| Crystal | Space group | System | Method | Remark | Result |
|---|---|---|---|---|---|
| bare β-Si3N4(10-10) | - | C atom (in CH3; bonded to 3 H, and to Si of the surface; one of 2 alike) of reacted InMe3 (split into CH3In (on N) and 2 × CH3 (on Si)), coverage 0.76 per nm² | r²SCAN ΔSCF on r²SCAN+rVV10 geometries | its lab check passed, but had no case like this; other products may be lower | C 1s core-level binding energy (CLBE, from the surface's pre-adsorption vacuum level, aligned to one measured peak) 290.34 eV |
| bulk CoO | Fm-3m | etch reaction CoO(s) + 2 HCl(g) + 2 NH3(g) → CoCl2(NH3)2(g) + H2O(g) | RPBE//r²SCAN+rVV10 | only r2SCAN+rVV10 has a lab check's verdict; another spin state is close in energy | energy change of the overall reaction per etched atom -2.09 eV |
| ordered GeSe₀.₇₅S₀.₂₅ | P1̄ | substitutional Si on the Ge site, ordered alloy, 2i site coordinated by 1 S and 2 Se, average bond length 2.53 Å, elemental reservoirs | rev-vdW-DF2 with HSE06 band edges | not checked against measurements | defect formation energy with EF halfway between the VBM and CBM 0.46 eV; most stable charge state with the Fermi level at midgap 0.00 e |
| V_O defect in the interface region of a-SiO₂ on a-InGaZnO₄, interface model 2 | - | 1.8 Å into the amorphous SiO2 from interface 1, total charge 0, reaction: among the atoms of Si-Si + NH3, a step that breaks Si-H and N-H and forms Si-H and N-H | r2SCAN | one path at one site in one model; only one step of a longer route, starting from an intermediate; not checked against measurements | reaction energy (negative = exothermic) 0.00 eV |